{"compound": "GaOF", "space_group": "#31", "method": "HSE06 hybrid DFT", "formation energy per atom [eV per atom]": -2.3}
{"compound": "Au2BaSe2", "space_group": "#141", "method": "HSE06 hybrid DFT", "formation energy per atom [eV per atom]": -1.0}
{"compound": "Sc5P4Se", "space_group": "#87", "method": "r2SCAN meta-GGA", "formation energy per atom [eV per atom]": -1.8}
{"compound": "ScSCl", "space_group": "#59", "method": "r2SCAN+rVV10", "formation energy per atom [eV per atom]": -2.3}